| compound | symmetry | case | method | shortest I-N distance [Å] | shortest I-Al distance [Å] | shortest I-Ti distance [Å] | distance of I from the nearest ideal N site (a vacated one) [Å] |
|---|---|---|---|---|---|---|---|
| TiAlN2 | I41/amd | I migration by the interstitial mechanism, at rest I takes a site of N and pushes that atom out, at the highest saddle for diffusion within the (001) plane, I next to 4 N and 3 Al and 4 Ti, host N displaced off the lattice sites | DFT (r2SCAN) | 2.23 | 2.30 | 2.34 | 0.66 |